Simulation summary

MgY2Ni9 [R3m], +0.75% biaxial strain in the (10-10) plane; SevenNet-0 (machine-learned potential); elastic strain energy 0.997 meV/atom; avg. in-plane stress (+ = tension) 1.518 GPa
TiVO4 [I-4m2], +1.5% biaxial strain in the (001) plane, other dimensions held; PET-OMat-S (machine-learned potential); elastic strain energy 6.744 meV/atom; avg. in-plane stress (+ = tension) 5.904 GPa
BaCaPb [Pnma, no. 62], -1.5% biaxial strain in the (100) plane; DFT-PBEsol; elastic strain energy 3.222 meV/atom; avg. in-plane stress (+ = tension) -0.866 GPa
tetragonal perovskite potassium manganese fluoride [I4/mcm, no. 140], +3% uniaxial strain along [001]; PET-OMat-S+D3(BJ) (machine-learned potential) (remark: not the ground state); elastic strain energy 3.488 meV/atom; uniaxial normal stress (compression negative) 2.405 GPa
4H-germanium [P6₃/mmc, no. 194], +4.5% shear strain between [0001] and [11-20]; optB88-vdW; elastic strain energy 5.438 meV/atom; shear stress τ 1.617 GPa
Fe₄Ni₃ [I4/mmm, no. 139], -3.6% uniaxial strain along [001]; EAM (force field) (remark: doubtful: it relaxed to a cell whose proportions differ from the given one's by over 8%); elastic strain energy 2.319 meV/atom; uniaxial normal stress (compression negative) -1.521 GPa
wurtzite InSb [P63mc], +1.12% shear strain between [11-20] and [0001]; DFT-HSE06 (remark: doubtful: the k-mesh, or the interpolation on it, may be too coarse); elastic strain energy 0.329 meV/atom; shear stress τ 0.265 GPa
C₈H₁₄O₄ [P1, no. 1], -0.5% biaxial strain in the (010) plane; MACE-MPA-0+D3(BJ) (machine-learned potential) (remark: doubtful: it relaxed to a cell whose proportions differ from the given one's by over 8%); elastic strain energy 0.038 meV/atom; avg. in-plane stress (+ = tension) -0.131 GPa